First-principles data

formula  system  method  remark  result
hydroxylated (1̄11) face of monoclinic-phase HfO₂ with singly coordinated OH at 2.3 nm⁻² and bridging OH at 2.3 nm⁻²  band of the antisymmetric deformation of CH3 bonded to C (2 modes per cell) at the reacting site after the step O-H* + Ru(EtCp)(dmpd) → O-Ru(EtCp)* + Hdmpd (dmpd = 2,4-dimethylpentadienyl), 1.3 nm² supercell  DFT-PBEsol  not checked against measurements; the product may have lower forms  infrared intensity (per cell, field normal to the surface) 4.0 km/mol
low-cristobalite SiO₂(101) (single-silanol coverage: 4.9 nm⁻²)  band of the bend of OH bonded to Si (the higher in wavenumber of 2 such; one mode per cell) at the reacting site before the step Ta-O-H* + HfCl4 → Ta-O-HfCl3* + HCl (earlier: TaCl5 binds at O-H and loses Cl as HCl, then H2O replaces the grafted group's Cl with OH, releasing HCl (four times)), 1.6 nm² supercell  DFT-PBEsol  not checked against measurements; rough, from few k-points  infrared intensity (per cell, summed over both in-plane directions) 46 km/mol
β-Si₃N₄(0001) with surface densities of 6.0 nm⁻² for NH₂ and 6.0 nm⁻² for NH  band of the bend of CH bonded to two C and Hf (mixed with the C-C stretch of CH bonded to two C and Hf; the 2nd highest in wavenumber of 5 such; 3 modes per cell) at the reacting site after the step N-H* + Hf(MeCp)2Me(OMe) → N-Hf(MeCp)2(OMe)* + CH4, 1.5 nm² supercell  DFT-PBEsol  not checked against measurements; the product may have lower forms; rough, from few k-points  infrared intensity (per cell, summed over both in-plane directions) 9.6 km/mol
otherwise H-passivated (110) surface of Si  band of the Si-O stretch of OH bonded to Si (mixed with the bend of OH bonded to Si; motion of the slab's own bonds; one mode per cell) at the reacting site after the step H2O(g) → OH* + H* (at two bonded surface atoms (bare Si and bare Si)), 1.3 nm² supercell  DFT-PBEsol  not checked against measurements; the product may have lower forms  infrared intensity (per cell, field normal to the surface) 39 km/mol